Computed values

According to r2SCAN + spin-orbit coupling, FeZnAl2 (P4/mmm) has an orbital moment per Fe atom (M ∥ c) of 0.030 μB and an orbital magnetic moment of iron with spins along the a axis of 0.034 μB. At the r2SCAN+rVV10 level, Zn(0001) on Ti-ended CaTiO3(010) (orthorhombic perovskite structure) (remark: this method failed a lab check: a work of adhesion's change between two substrates) shows a contact angle of 88 degrees. At the r2SCAN + spin-orbit coupling level, TlMnVCl6 (C2) shows an orbital moment μL of Mn for b-axis magnetisation of 0.004 μB, a μ_orb of Mn (spins ∥ [−0.16 0 1]) of 0.005 μB and a μ_orb of V (spins ∥ [−0.16 0 1]) of -0.036 μB. At the r2SCAN meta-GGA level, Ni3Ir (P63/mmc) shows a magnitude of CQ(Ir) of 20.5 MHz and a highest zero-field quadrupole resonance frequency of the Ir nuclei of 10.2 MHz. At the r2SCAN meta-GGA level, Y3IrAu2Zn3 (P-62m) shows an electric field gradient Vzz at Au of 8.26 ×10²¹ V/m², a η of the EFG at Au of 0.00, a magnitude of CQ(Au) of 109 MHz and a highest zero-field quadrupole resonance frequency of the Au nuclei of 54.6 MHz. At the r2SCAN with HSE06 band edges level, a gallium antisite on the indium site in ZnInGaO4 (IGZO) (Cmcm) (in the growth that favours it most) shows an E_form (EF at midgap) of 0.64 eV. At the r2SCAN + spin-orbit coupling level, Y2MnCo3 (P63/mmc) shows an orbital moment per Y atom (M ∥ c) of -0.010 μB, an orbital moment per Mn atom (M ∥ c) of -0.005 μB, an orbital magnetic moment of yttrium with spins along the a axis of -0.013 μB and an orbital magnetic moment of manganese with spins along the a axis of 0.015 μB. According to r2SCAN + spin-orbit coupling, mobile holes (h⁺) in SrInAs (Pnma) (remark: The undoped crystal's own electrons and holes change the coefficient by 10 μV/K or more up to 10²⁰ per cm³ at 300 K, up to 10²⁰ at 600 K and up to 10²⁰ at 900 K, and the second set's often at heavier doping and lower temperature too. Those values, of which some even have their sign reversed, hang on the overlap, and on giving electrons and holes the same relaxation time. r2SCAN can close a real gap. HSE06 gives these bands no gap) has a S at carrier concentration 1e+20 cm⁻³ and T = 300 K of -3 μV/K.